Formula & System & Theory & Remark & Result \\
\hline
bare (110) face of tungsten & reaction TaCl5 → TaCl4* + Cl* at a full inhibitor layer of aniline (bound by aniline → C6H6N* + ½ H2; 2.7 per nm²), less one molecule per cell,, surface cell area 1.48 nm² & r2SCAN+rVV10 & - & Ta–Cl distance between the reacting atoms in the transition state 2.72 Å; Ta–W distance between the reacting atoms in the transition state 3.17 Å; Cl–W distance between the reacting atoms in the transition state 2.43 Å \\
pristine (100) surface of TiN & reaction [C6H6N]* + WCl5 → Cl* + [C6H6N]WCl4 at a full inhibitor layer of aniline (bound by aniline → C6H6N* + ½ H2; 4.5 per nm²), surface cell area 1.78 nm², p = 10 Pa & transition-state theory on optB88-vdW//r2SCAN+rVV10 & not checked against measurements; in the adsorbed product the ligand only bridges to the surface; the separated products may be too high; with estimated vibrations & log10(k$_{des}$/s⁻¹) of the gaseous product at 400 °C 11.0 \\
amorphous HfO$_2$ with 6.7 OH per 100 Å² of surface & reaction Si2H6 → SiH2(SiH3)* + H*, surface cell area 1.19 nm², p = 10 Pa & transition-state theory on HSE06-D3(BJ)//r2SCAN+rVV10 & r2SCAN+rVV10 missed its lab check on sticking probabilities; a lower path may exist; one patch of a glass that a learned potential made; other bonds change too; the saddle may be that of another motion; with estimated vibrations & common logarithm of the forward reaction rate coefficient (per second, from the adsorbed state) at 250 °C 3.0 \\
amorphous Al$_2$O$_3$ with 7.2 OH per 100 Å² of surface & reaction O-H* + ZnEt2 → O-ZnEt* + C2H6 (ZnEt2 = diethylzinc) at a full inhibitor layer of aniline (bound by aniline + OH* → C6H6N* + H2O; 4.5 per nm²), surface cell area 1.11 nm², p = 10 Pa & transition-state theory on r2SCAN+rVV10 & not checked against measurements; one patch of a glass that a learned potential made; the slab has a lower form; with estimated vibrations & activation energy of the reaction from the adsorbed state, from the local Arrhenius slope at 250 °C 1.75 eV; log10 of the prefactor of the reaction from the adsorbed state in s⁻¹ at 250 °C 11.7; common logarithm of the forward reaction rate coefficient (per second, from the adsorbed state) at 250 °C -5.2; common logarithm of the rate coefficient for the reverse process (per second) at 250 °C -11.5; log10 γ (γ = reaction probability per collision) at 250 °C -18.4 \\
bare (0001) face of cobalt & reaction C2H3O2* + H2 → AcOH + H* at a full inhibitor layer of acetic acid (bound by AcOH → C2H3O2* + ½ H2; 6.8 per nm²), surface cell area 1.47 nm², p = 10 Pa & transition-state theory on r2SCAN+rVV10 & this method missed its lab check on layers' densities and losses & common logarithm of the rate coefficient for the reverse process (per second) at 250 °C 9.9; log10 γ (γ = reaction probability per collision) at 250 °C -4.6 \\
amorphous WO3 with 4.1 OH per nm² (a model of tungsten's native oxide) & H2 adsorbed on a full inhibitor layer of acetic acid (bound by AcOH + OH* → C2H3O2* + H2O; 3.4 per nm²), 1.46 nm² cell, gas at 10 Pa & transition-state theory on HSE06-D3(BJ)//r2SCAN+rVV10 & r2SCAN+rVV10 missed its lab check on layers' densities and losses; one patch of a glass that a learned potential made; the reference surface relaxed to a lower form & log10 θ$_{eq}$ of the intact molecule at 250 °C, neglecting reactions -7.2 \\
bare (111) face of copper & reaction [C7H8N]* + HfCl4 → Cl* + [C7H8N]HfCl3 at a full inhibitor layer of p-toluidine (bound by toluidine → C7H8N* + ½ H2; 4.0 per nm²), less one molecule per cell,, surface cell area 1.48 nm² & optB88-vdW//r2SCAN+rVV10 & not checked against measurements; from a constrained structure, not a true saddle; the products lie above the transition state; the top may be a constrained point on the way into the layer & saddle-point energy relative to the isolated reactants 0.06 eV \\
a-Si$_3$N$_4$ with 4.3 F/nm² and 4.3 NH/nm² & tetrakis(tert-butoxo)hafnium adsorbed, surface cell area 1.16 nm² & ωB97M-V//r2SCAN+rVV10 & not checked against measurements; crowded by its periodic images; one patch of a glass that a learned potential made; the slab has a lower form & energy of molecular adsorption, with negative values meaning bound -1.41 eV \\